[DFT (r2SCAN)] ordered Ba0.5Ca0.5S (P6_3/mmc, No. 194): lattice parameter a = 4.217 angstrom, unit-cell parameter c = 14.30 angstrom, density = 3.641 g/cm³, mean distance to the closest neighbouring atom = 2.965 angstrom
[r²SCAN+SOC] Zr-Au compound Zr4Au (I4/mmm, No. 139): formation energy per atom = -0.3 eV per atom